First-principles data

HfTi2Al2 (P4/mbm, tetragonal), (100) surface, 14.7 Å thick layer; optB88-vdW; work function Φ: 4.08 eV
half-Heusler TiPtGe, Li on the Pt site (Li_Pt), site fraction 1/8; PBEsol+DMFT; maximum long-time d-shell magnetic moment in the paramagnetic phase: 0.175 Bohr magnetons; largest instantaneous d-shell magnetic moment: 1.588 Bohr magnetons
TaSiC2 (P-4m2, tetragonal), neutral C-on-Si antisite defect (C_Si), calculated in a cell of 32 atoms; HSE06; electronic density of states near the Fermi level (within about 0.4 eV): 0.202 states/eV per atom
Hf2Sn2S7Se (Pm, monoclinic), Bi on the Sn site (Bi_Sn) (next to 4 S and 2 Se), site fraction 1/4; PET-OMat-S (machine-learned potential) (remark: doubtful: it includes the strain energy of another functional's geometry); substitution energy: 0.86 eV